DFT results

Formula, Space group, Case, Theory, Remark, Result
C20H16Br4FeS8Se8, P-1, +1% uniaxial strain along [010], optB88-vdW, -, electronic density of states near the Fermi level (within about 0.4 eV) 0.129 states/eV per atom; near-E_F spin polarization -42.16 %; maximum local spin moment 3.580 μB
monoclinic CrMn2I6, C2/m, +0.5% biaxial strain in the (001) plane, r2SCAN+rVV10, -, maximum first-shell Mn–neighbour separation r_max 2.938 Å; strain along the (001) plane normal -0.330 %
monoclinic MnV5B8, C2, -0.5% biaxial strain in the (100) plane, HSE06, -, total magnetic moment per atom 0.2 Bohr magnetons per atom
TiNiSi-type TiPtGe, -, -, PET-OMat-S (machine-learned potential), without LO-TO splitting, highest optical phonon frequency at Γ 288 1/cm
Cu9Se8, Fm-3m, -, PBEsol, -, volume 18 A^3/atom
C4H4O2, P-1, -, r2SCAN+D3(BJ), -, minimum optical phonon frequency ω_min at the Γ point (imaginary modes negative) 66.11 1/cm
orthorhombic V2AlB2, Cmmm, -, PBEsol+SOC, -, total magnetic moment per atom 0.2 Bohr magnetons per atom
orthorhombic MnSi6, Cmcm, -, r2SCAN+rVV10, -, electronic density of states near the Fermi level (within about 0.4 eV) 0.350 states/eV per atom
orthorhombic La3Pd4Cu4, Immm, +0.5% uniaxial strain along [100], SevenNet-0 (machine-learned potential), -, volume 20 A^3/atom
orthorhombic dicalcium ruthenate (Ca2RuO4), Cmce, at 16 GPa, PBEsol, -, total magnetic moment per atom 0.1 Bohr magnetons per atom
orthorhombic Cu4Cd2HfSnS8, Amm2, +0.8% uniaxial strain along [100], HSE06, -, volume 22 A^3/atom
Ba2FeTaO6, P4/mmm, -0.8% biaxial strain in the (001) plane, BLYP, not the ground state, total magnetic moment per atom 0.4 Bohr magnetons per atom
TiPt2S5Se, P3m1, +1% biaxial strain in the (0001) plane, HSE06+D3(BJ), -, calculated E_g^dir 0.896 eV
monoclinic Sr2HfIrO6, C2/m, -, MACE-MPA-0 (machine-learned potential), -, G_H 57.28 GPa; modulus of elasticity (Hill average) 153.1 GPa; polycrystalline Poisson's ratio ν (Hill average) 0.337; polycrystalline P-wave velocity 5.382 km s⁻¹; S-wave velocity of the polycrystalline material 2.672 km s⁻¹; elastic-constant Debye temperature T_D 376.9 K
tetragonal CaAgZnSi2, I-4m2, -, RPA@r2SCAN, -, formation energy -0.2 eV/atom
TiVO4, Pmc21, -, PBEsol, -, D_calc 4.149 g/cm3; mean NN distance 1.850 Å; length of lattice vector a 2.892 Å; unit cell dimension b 4.862 Å; cell length c 9.270 Å; average Ti-site bond length (6 nearest neighbors) 1.956 Å
orthorhombic Sn4Co2PdNi, Amm2, -, PET-OMat-S (machine-learned potential), -, formation energy 0.0 eV/atom
InAl5P2As4, Cm, -, PBEsol, -, volume 23 A^3/atom
tetragonal Fe7Ge, I4/mmm, -, TPSS, -, calculated VBM–CBM gap 0.0 eV
orthorhombic V3AlN, Cmcm, -, r2SCAN, -, D_calc 5.400 g/cm3; mean NN distance 2.099 Å; length of lattice vector a 2.879 Å; unit cell dimension b 10.39 Å; cell length c 7.971 Å; average Al-site bond length (8 nearest neighbors) 2.618 Å
orthorhombic C6H6N2O2, Pna21, -, DSH, -, calculated E_g^dir 5.526 eV
tetragonal Hf2NbGa2, P4/mbm, -, LAK, doubtful: it includes the strain energy of another functional's geometry, formation energy -0.5 eV/atom
rhombohedral TaCoSi, R-3m, -, PBEsol, doubtful: the gap is so narrow that the bands may be crossed or inverted, calculated VBM–CBM gap 0.1 eV
trigonal Ba6NiAu, P-31c, -, HSE06, -, calculated VBM–CBM gap 0.0 eV